When Zr-site Hf (Hf(Zr)) in zirconium tantalum vanadium germanide (ZrTaV2Ge2) (P4mm, tetragonal) (substitution level 1/4) is calculated with rev-vdW-DF2, the average DOS within approximately ±0.4 eV of the Fermi level is 0.493 states/eV per atom. We ran r²SCAN+rVV10+SOC on WC-type MoN (P-6m2) and found that its average DOS within approximately ±0.4 eV of the Fermi level is 0.544 states/eV per atom. We ran HSE06 on LaAu9Bi2 intermetallic (C2/m, monoclinic) and found that its average DOS within approximately ±0.4 eV of the Fermi level is 0.364 states/eV per atom. We ran rev-vdW-DF2 on SrMo2Si2C (P4/mmm, tetragonal) and found that its average DOS within approximately ±0.4 eV of the Fermi level is 0.478 states/eV per atom. When Cu-site Ta (Ta(Cu)) in lanthanum copper oxide (La2Cu2O5) (Pbam, orthorhombic) (substitution level 1/8) is calculated with PBEsol (remark: doubtful: the average over energy may be far from the value at the Fermi level itself, and can even change the other way), the average DOS within approximately ±0.4 eV of the Fermi level is 0.187 states/eV per atom. We ran r²SCAN+D3(BJ)-ATM on Ta4WC2N3 (Cm, monoclinic) and found that its average DOS within approximately ±0.4 eV of the Fermi level is 0.317 states/eV per atom. When a neutral vacancy on the Al sublattice (V(Al)) in Ca3Mg2Al intermetallic (Cmmm, orthorhombic) (36-atom simulation cell) is calculated with HSE06, the average DOS within approximately ±0.4 eV of the Fermi level is 0.578 states/eV per atom. When niobium aluminum boride (Nb4AlB) (P4/mcc, tetragonal) is calculated with HSEsol, the average DOS within approximately ±0.4 eV of the Fermi level is 0.437 states/eV per atom. We ran WC on a neutral vacancy on the Y sublattice (V(Y)) (next to 12 Ni and 4 Y) in Y3HfNi8 intermetallic (R3m, rhombohedral) (36-atom simulation cell) and found that its average DOS within approximately ±0.4 eV of the Fermi level is 0.809 states/eV per atom. When Hf substituting for Ca (site 2 of 3) in Ca5AuSi2 (Fmmm) (1 in 20) is calculated with MS-B86bl, the average DOS within approximately ±0.4 eV of the Fermi level is 0.533 states/eV per atom. We ran r2SCAN on As-site Sb (Sb(As)) in platinum nickel arsenide (Pt5NiAs) (Pmmm, orthorhombic) (substitution level 1/4) (remark: doubtful: the cells may be in different spin or electronic states, so their differences needn't come from the stated change) and found that its average DOS within approximately ±0.4 eV of the Fermi level is 0.680 states/eV per atom and its maximum spin magnetic moment on a single atom is 1.271 Bohr magnetons. We ran r²SCAN+rVV10+SOC on La5GeSe4 (I4/m, tetragonal) and found that its average DOS within approximately ±0.4 eV of the Fermi level is 0.468 states/eV per atom. We ran r2SCAN on Si-site Pd (Pd(Si)) in cubic V3Si (substitution level 1/8) and found that its average DOS within approximately ±0.4 eV of the Fermi level is 1.069 states/eV per atom. When a neutral Mn-on-Nb antisite in Nb2Mn3Pt (R-3m) (24-atom cell) is calculated with HSE06, the average DOS within approximately ±0.4 eV of the Fermi level is 0.530 states/eV per atom, the spin polarization near the Fermi level is 0.82 %, the net μ_spin per cell is 36.67 Bohr magnetons and the maximum spin magnetic moment on a single atom is 4.046 Bohr magnetons. When a neutral Ag-on-Sc antisite in ScAg2Sb (P4/mmm) (32-atom cell) is calculated with r2SCAN, the average DOS within approximately ±0.4 eV of the Fermi level is 0.341 states/eV per atom. When the neutral Se self-interstitial (Se(i)) in Y8As3Te4Se (R-3m, rhombohedral) (32-atom simulation cell) is calculated with PBEsol, the average DOS within approximately ±0.4 eV of the Fermi level is 0.355 states/eV per atom. We ran WC on Ti2Cu3Al intermetallic (P63/mmc, hexagonal) and found that its average DOS within approximately ±0.4 eV of the Fermi level is 0.864 states/eV per atom, its spin polarization near the Fermi level is 22.18 % and its maximum spin magnetic moment on a single atom is 1.145 Bohr magnetons. When Ta-site Sc (Sc(Ta)) in TiTaNbRu3 intermetallic (P4mm, tetragonal) (substitution level 1/4) is calculated with r2SCAN, the average DOS within approximately ±0.4 eV of the Fermi level is 0.708 states/eV per atom. We ran r²SCAN+D3(BJ)-ATM on Sn substituting for Ga (9-fold site) in CaAg6Ga4 (P-6m2) (1 in 12) and found that its average DOS within approximately ±0.4 eV of the Fermi level is 0.336 states/eV per atom. We ran r2SCAN on Cd substituting for Y (next to 1 Sn and 5 Te) in Y4SnTe4 (C2/m) (12.5% Cd) and found that its average DOS within approximately ±0.4 eV of the Fermi level is 0.231 states/eV per atom. When Sr2Pt2Al3 (C2/m) is calculated with HSE06, the average DOS within approximately ±0.4 eV of the Fermi level is 0.327 states/eV per atom, the Voigt–Reuss–Hill shear modulus is 41.27 GPa, the Young's modulus (Voigt–Reuss–Hill average) is 104.0 GPa, the Hill-averaged Poisson ratio is 0.260, the aggregate compressional wave velocity V_P is 4.301 km s⁻¹ and the S-wave velocity of the polycrystalline material is 2.448 km s⁻¹. We ran r2SCAN on Sc6IrAg5 (C2/m) and found that its average DOS within approximately ±0.4 eV of the Fermi level is 0.725 states/eV per atom. When A15 Mo3Al (Pm-3n, cubic) is calculated with mBEEF, the average DOS within approximately ±0.4 eV of the Fermi level is 0.440 states/eV per atom. When FeCo4Ni4 intermetallic (I4/mmm, tetragonal) is calculated with WC, the average DOS within approximately ±0.4 eV of the Fermi level is 1.097 states/eV per atom, the spin polarization near the Fermi level is -62.38 % and the maximum spin magnetic moment on a single atom is 2.716 Bohr magnetons.